First-principles data

pair of bare Ru(0001) and, as its reference, amorphous HfO$_2$ with 6.7 OH/nm², initial uptake of tetrakis(dimethylamido)hafnium after the inhibitor 3-hexyne (100 Pa; a full layer wherever it stays), precursor at 10 Pa; transition-state theory on rev-vdW-DF2//r2SCAN+rVV10 (no better than guessing on published processes) (remark: this method missed its lab check on sticking probabilities; first steps on ideal surfaces, not a film's selectivity; one patch of a glass that a learned potential made; this approach missed its lab check on selectivity; uptake on Ru(0001) is rough); log10 of the Ru(0001)/HfO$_2$ uptake rate ratio at 150 °C -24.3; log10 of the Ru(0001)/HfO$_2$ uptake rate ratio at 250 °C -21.7; log10 of the Ru(0001)/HfO$_2$ uptake rate ratio at 350 °C -19.7